Simulation summary

Compound; Symmetry; Method; Largest atomic moment [μB]; Magnetisation [T]; Size of the spin polarisation at Fermi level [%]; Lead of parallel spins over the best other order [meV per magnetic atom]
Co₂Ti₃GeC₃; P4/mmm, No. 123; r²SCAN; 0.93; 0.00; 0.00; -20.4